Q: What does r²SCAN give for a neutral Ga vacancy (site 1 of 4) in InGa2As3 (P3m1) (36-atom cell) (remark: doubtful: the moment doesn't fit the electron count, so bands are partly filled on this k-mesh)?
A: The theoretical HOMO-LUMO gap is 0.000 eV.